{"formula": "decomposition of adsorbed AlH(N(CH3)3) into adsorbed Al(N(CH3)3) and an adsorbed H atom on W(110)", "xc": "harmonic transition-state theory on rev-vdW-DF2", "remark": "this method missed its lab check on barriers", "log10 of the forward rate coefficient in s⁻¹ at 200 °C": 12.6, "log10 of the forward rate coefficient in s⁻¹ at 300 °C": 12.7, "log10 of the forward rate coefficient in s⁻¹ at 400 °C": 12.8, "300 °C reverse rate constant per site at unit coverages, log10(k/s⁻¹)": 11.1}
{"formula": "reaction Ru(dmbd)(CO)2* → Ru(CO)2* + dmbd* on Ru(0001)", "case": "dmbd: 2,3-dimethylbutadiene", "xc": "harmonic transition-state theory on optB88-vdW//rev-vdW-DF2", "remark": "the same calculation in rev-vdW-DF2 missed its lab check on barriers; an earlier saddle may be higher; only an estimate, as no saddle converged", "log10 of the forward rate coefficient in s⁻¹ at 200 °C": 2.8, "log10 of the forward rate coefficient in s⁻¹ at 300 °C": 4.9, "log10 of the forward rate coefficient in s⁻¹ at 400 °C": 6.3, "300 °C reverse rate constant per site at unit coverages, log10(k/s⁻¹)": 4.1}